Calculated properties

According to PET-OMAD-S (machine-learned potential), fcc elemental sodium has an energy relative to the bcc structure of -1.37 meV/atom.